Computed values

| compound | theory | C–H distance in the transition state, breaking bond [Å] | modulus of the imaginary harmonic frequency of the transition structure on a rigid slab [cm^-1] | net atomic Bader charges summed over the adsorbate in the transition state [e] | zero-point energy contribution to the forward activation barrier [eV] |
|---|---|---|---|---|---|
| surface reaction CHCH2CHC_ads → CCH2CHC_ads + H_ads on single-crystal Ru(0001) | rev-vdW-DF2 | 1.59 | 758 | -0.90 | -0.11 |